Computed values

WC predicts that GaAlRu4La4 [C2, no. 5] has a density of states within about 0.2 eV of the Fermi level of 0.596 states/eV per atom.

SOGGA11 gives Zr3C4 [Immm, no. 71] a density of states within about 0.2 eV of the Fermi level of 0.420 states/eV per atom.

mTASK predicts that Be2BO3H [R-3c, no. 167] (-1.5% biaxial strain in the (0001) plane) (remark: doubtful) has a mean electron mass of 5.18 m_e.

optB86b-vdW gives InAg2Au2 [C2/c, no. 15] a density of states within about 0.2 eV of the Fermi level of 0.314 states/eV per atom.

SevenNet-0 (machine-learned potential) gives Co4Sc3LaGe2Si2 [I4mm, no. 107] (-2% biaxial strain in the (001) plane) a volume of 16.8 Å³/atom.

GGA-PBEsol gives SnTa3C [Cmcm, no. 63] a density of states within about 0.2 eV of the Fermi level of 0.583 states/eV per atom, a shear modulus (Hill average) of 67.54 GPa, a Young's modulus (Hill average) of 181.3 GPa, a Poisson's ratio (Hill average) of 0.342, a longitudinal speed of sound in a polycrystal of 4.465 km/s and a transverse speed of sound in a polycrystal of 2.186 km/s.

r²SCAN gives Ga3PAs2 [P-3m1, no. 164] (on the lattice of In3PAs2) a mean distance to the nearest neighbour of 2.739 Å and a mean distance from the Ga site to its 6 nearest neighbours of 2.815 Å.

r²SCAN gives SnAg4La5 [P4/mmm, no. 123] (+3.38% shear strain between [110] and [001]) a mean distance to the nearest neighbour of 3.260 Å, a shortest distance from Sn to its first shell of neighbours of 3.321 Å and a longest distance from Sn to its first shell of neighbours of 4.044 Å.

vdW-DF-cx gives ZnIr3Mn2 [P4/mmm, no. 123] (remark: not the ground state; doubtful: it includes the strain energy of another functional's geometry) an energy of formation of -0.19 eV/atom.

MACE-MPA-0 (machine-learned potential) gives NiAs-type AlAs [P63/mmc] a shear modulus (Hill average) of 34.79 GPa, a Young's modulus (Hill average) of 91.33 GPa, an elastic constant C11 of 118.9 GPa, an elastic constant C12 of 57.58 GPa, an elastic constant C13 of 58.39 GPa and an elastic constant C33 of 148.6 GPa. Measurements on AlAs (F-43m) find a shear modulus of 42.4 GPa and a Young's modulus of 116 GPa.

MS0 predicts that TaPCl [Cm, no. 8] (-1% biaxial strain in the (001) plane) has a density of states within about 0.2 eV of the Fermi level of 0.304 states/eV per atom.

MACE-MPA-0 (machine-learned potential) gives Y4Sr3O9 [R3, no. 146] a bulk modulus of 107 GPa.

r2SCAN+rVV10+SOC gives GeCl3F3Si [C2/m] (at 1 GPa) a calculated smallest direct gap of 5.347 eV.

GGA-PBEsol gives NiCoSi2 [Pmc2_1, no. 26] (+0.5% biaxial strain in the (001) plane) a volume of 11.7 Å³/atom.

r²SCAN gives NiLaO2 [P4/mmm, no. 123] (+2.4% uniaxial strain along [001]) a mean transverse strain of -0.463 %.

rev-vdW-DF2 predicts that W2ReS6 [Cm, no. 8] has a calculated band gap of 0.00 eV.